Q: What does RPBE give for a single W adatom on Ru(0001) with Zr in a quarter of its top layer (remark: not checked against measurements; the added element's arrangement is assumed)?
A: The activation energy for adatom hopping along the easiest direction is 2.293 eV.

Task: estimate the HSE06//r2SCAN+rVV10 result for a single Ga atom adsorbed on monolayer 1T-SnS₂ (remark: the same calculation in r2SCAN+rVV10 missed its lab check on barriers; the program warned about an electronic state; may depend on the cell and k-mesh).
Answer: activation energy for adatom hopping along the easiest direction 0.122 eV

Q: What does PBEsol give for a single Ta adatom on 1.5% biaxially tensile-strained W(110) (remark: not checked against measurements)?
A: The activation energy for adatom hopping along the easiest direction is 0.779 eV.

Task: estimate the r2SCAN+rVV10 in VASP result for a single Al adatom on Al(111) with 25% of the surface-layer atoms replaced by Mn (remark: not checked against measurements; the adatom is metastable, as it's lower once it enters or rearranges the surface; the adatom is partly embedded, or the surface buckles under it; the added element's arrangement is assumed).
Answer: activation energy for adatom hopping along the easiest direction 2.648 eV

Task: estimate the rev-vdW-DF2 result for a single V adatom on monolayer h-BN (remark: the same calculation in r2SCAN+rVV10 missed its lab check on barriers).
Answer: activation energy for adatom hopping along the easiest direction 0.257 eV